Simulation summary

Calculations on LuCuS2 (P3m1, trigonal) with r2SCAN yield a nearest neighbours (Cu–S) of 2.28 Å and a nearest neighbours (Lu–S) of 2.62 Å.

Calculations on TeO2 (C2/c, monoclinic) with r2SCAN+rVV10 yield a nearest neighbours (Te–O) of 1.92 Å.

With r2SCAN, we obtain for Sr2LaSbO6 (P2_1/c, monoclinic) a nearest neighbours (Sb–O) of 2.00 Å, a nearest neighbours (La–O) of 2.37 Å and a nearest neighbours (Sr–O) of 2.52 Å.

With r2SCAN+rVV10, we obtain for CsMg(NH)(NH2) (Pnma, orthorhombic) a nearest neighbours (N–H) of 1.02 Å, a nearest neighbours (Mg–N) of 2.09 Å and a nearest neighbours (Cs–N) of 3.19 Å.

Calculations on MgCd4Se5 (I-4, tetragonal) with r2SCAN+rVV10 yield a nearest neighbours (Mg–Se) of 2.56 Å and a nearest neighbours (Cd–Se) of 2.64 Å.

With r2SCAN, we obtain for Cu2SiSe3 (Cc, monoclinic) a nearest neighbours (Si–Se) of 2.26 Å and a nearest neighbours (Cu–Se) of 2.38 Å.

Calculations on NaB(OH)4 (P2_1/c, monoclinic) with r2SCAN+rVV10 yield a nearest neighbours (H–O) of 0.96 Å, a nearest neighbours (B–O) of 1.46 Å and a nearest neighbours (Na–O) of 2.28 Å.

With r2SCAN+rVV10, we obtain for HgCd2Te2Se (Cmc2_1, orthorhombic) a nearest neighbours (Cd–Se) of 2.64 Å, a nearest neighbours (Hg–Se) of 2.67 Å and a nearest neighbours (Hg–Te) of 2.81 Å.

Calculations on Bi3(TeO6)(BO3) (P6_3, hexagonal) with r2SCAN yield a nearest neighbours (B–O) of 1.37 Å, a nearest neighbours (Te–O) of 1.93 Å and a nearest neighbours (Bi–O) of 2.23 Å.

Calculations on NaBa4CuO4(CO3)2 (I-42m, tetragonal) with r2SCAN yield a nearest neighbours (C–O) of 1.28 Å, a nearest neighbours (Cu–O) of 1.84 Å, a nearest neighbours (Na–O) of 2.28 Å and a nearest neighbours (Ba–O) of 2.73 Å.

With r2SCAN, we obtain for CrB-type ScSi (Cmcm, orthorhombic) a nearest neighbours (Si–Si) of 2.43 Å and a nearest neighbours (Sc–Si) of 2.77 Å.

With r2SCAN, we obtain for cubic SnWO4 a nearest neighbours (W–O) of 1.76 Å and a nearest neighbours (Sn–O) of 2.18 Å.